formula & symmetry & theory & remark & mixing enthalpy with respect to C2/m Zn2GeSi2O8 and C2/m Mg2GeSi2O8 [meV per atom] \\
\hline
MgZnGeSi2O8 & Cm & WC & doubtful: it includes the strain energy of another functional's geometry & -0.058 \\